| Crystal | Space group | Case | Functional | Remark | Result |
|---|---|---|---|---|---|
| Au2BaSSe3Sn | P1 | - | r2SCAN | - | mean electron mass 0.40 electron masses |
| Al3As2GaSb2 (11-20) | P3m1 | 8.3 Å film | MS1 | - | electron affinity 3.70 eV |
| SnTi2V | P4/mmm | - | PET-OMat-S (machine-learned potential) | without LO-TO splitting | top optical phonon 262 cm⁻¹ |
| Ga2MgTe4 | C2 | - | HSE06 | - | hole mass (harmonic mean over directions) 0.331 m_e |
| AuCaInMg | Cmc21 | - | PET-MAD-S 1.6 (machine-learned potential) | - | energy of formation -0.63 eV per atom |
| tetragonal MoO4Sr | - | - | HSE12 | - | calculated widest gap near the Fermi level 5.676 eV; calculated gap between filled and empty levels 5.676 eV |
| CdHg4STe6Zn2 | Cm | - | HSE06 | - | calculated band gap 0.62 eV |
| CdNiPd10 | C2/m | - | LDA | - | density of states within about 0.4 eV of the Fermi level 1.514 states/eV per atom; spin polarisation near the Fermi level -20.06 %; largest spin moment on one atom 0.891 μB |
| CoGaNiTi (110) | F-43m | 6.1 Å film | PBEsol | - | surface energy 2.00 J/m² |
| W5MoIr5Cu | Pm | Re substituting for W (site 5 of 5), 1 in 10 | r2SCAN | - | substitution energy -0.15 eV |
| Ag2V3 | Fmmm | - | PBEsol | - | calculated band gap 0.00 eV |
| Sc2SbBi | Pbcm | (010) surface, 3.6 Å film | PET-OMat-S (machine-learned potential) | - | surface energy 0.64 J/m² |
| InN3Sc2 (010) | Pmmn | 9.1 Å film | HSE06 | - | calculated smallest direct gap 2.523 eV |
| Cl6Mg2Mn | - | 2D slab | TASK | - | calculated widest gap near the Fermi level 4.616 eV; calculated gap between filled and empty levels 4.616 eV |
| HfScZn2 | - | thin (110)-oriented layer, about 9 Å thick, with Ag for the outermost Hf | optB88-vdW | - | density of states within about 0.2 eV of the Fermi level 0.767 states/eV per atom |
| rutile VO2 | P42/mnm | (001) surface, 5.6 Å film | PBEsol | - | net moment 0.33 μB per atom |